Calculated properties

| Crystal | Case | Method | Remark | Result |
|---|---|---|---|---|
| unsupported (101) nanosheet comprising 8 cationic layers of orthorhombic Pca21-HfO2 | polar axis c, 1×2 cell, with 1 × (F⁻ added on the positive face and O replaced by F on the negative face) per 73 Å² cell | r²SCAN+rVV10 | not checked against measurements; the k-mesh can miss a band edge | ionisation energy (polarization's positive face) 5.59 eV; ionisation energy (polarization's negative face) 7.07 eV; electron affinity (polarization's positive face) 2.42 eV; electron affinity (polarization's negative face) 3.90 eV; calculated band gap (counting any surface states) 3.2 eV |
| dissociation of adsorbed SiCl3F into adsorbed SiCl2F and Cl on the Co/Si-terminated CoSi(100) surface | - | RPBE//rev-vdW-DF2 | DFT didn't follow the whole path | energy of the transition state relative to the gas-phase reactant 0.83 eV |